Computed values

| Crystal | Symmetry | Method | Position of the reflectivity dip [nm] | dip reflectivity R$_{dip}$ [%] |
|---|---|---|---|---|
| MnAgAuAl | F$\bar{4}$3m, #216 | DFT (r2SCAN) | 550 | 34 |
| V$_4$FeRu$_3$ | Pmmm, #47 | DFT (r2SCAN) | 610 | 56 |